Na4Mn2O5 in Fddd by r²SCAN → largest site-resolved magnetic moment 3.11 μB, Js 0.00 T, min(E_non-FM) − EFM -149 meV per magnetic atom
fluorite-type AuGa2 by r²SCAN → ρ 9.84 g/cm^3, formation energy with respect to competing phases -77 meV per atom, crystal binding energy relative to isolated atoms 3.24 eV per atom, DOS at the Fermi level 0.28 per eV per atom
rocksalt InP(210) surface in Fm-3m by r²SCAN → surface energy 0.58 J/m^2; vs observed: InP (F-43m): surface energy 0.86 J/m² ((110) face, fracture surface energy)
La2Hf2O7 pyrochlore(111) surface by r²SCAN (remark: may be polar) → surface energy 1.56 J/m^2
ordered Ga0.75Al0.25N in Pmn2_1 by r²SCAN → ρ 5.45 g/cm^3, formation energy with respect to competing phases 2 meV per atom, crystal binding energy relative to isolated atoms 4.80 eV per atom
benitoite-type BaSi4O9 by HSE06 → calculated minimum vertical gap between the valence and conduction bands 6.40 eV
SnV3O8 in P1 by spin-polarised G0W0@HSE06 (with r2SCAN+U's spin-orbit coupling added) → exchange splitting of the conduction band minimum from G0W0 on top of HSE06 including spin-orbit coupling 0.30 eV, HSE06+G0W0 band gap with spin-orbit coupling 2.48 eV, HSE06+G0W0+SOC energy of the lowest empty d level relative to the conduction band minimum 0.00 eV
Mn5Co2 in R-3m, (0001) surface by r²SCAN → surface energy 2.10 J/m^2
BaPd3P2(20-1) surface in C2/m by r²SCAN → electron work function 4.30 eV
Ti3GeN2 in P6_3/mmc by PBEsol → ρ 5.94 g/cm^3, formation energy with respect to competing phases 7 meV per atom, DOS at the Fermi level 0.43 per eV per atom
Pr3Re2N6 in I4/mmm by linear response in r2SCAN → e-ph coupling parameter λ from the r²SCAN meta-GGA 1.59
RbSn3As3 in Pnma by r2SCAN+rVV10, harmonic → lowest zone-centre optical mode frequency calculated with r2SCAN (negative if imaginary) 21 cm-1, largest vibrational wavenumber at the Brillouin-zone centre (r2SCAN, LO shift omitted) 238 cm-1, lowest phonon frequency at cell-doubling wave vectors from r2SCAN (negative values denote imaginary modes) 13 cm-1, phonon ω_min (r2SCAN, negative if imaginary, else 0) 0 cm-1, maximum phonon wavenumber at the r2SCAN level 238 cm-1, mean phonon wavenumber at the r²SCAN level 126 cm-1
KCuSe2(010) surface in Pmmm by r2SCAN+rVV10 → surface energy 0.36 J/m^2
chalcopyrite AgGaTe2 by r2SCAN+rVV10 → net spin moment 0.00 μ_B/atom
BaAl2H8 in P4/mnc by r²SCAN → ρ 2.60 g/cm^3, formation energy with respect to competing phases 57 meV per atom, crystal binding energy relative to isolated atoms 2.79 eV per atom
Ni6O7(104) surface in P-1 by r²SCAN → E_vac − E_VBM 5.08 eV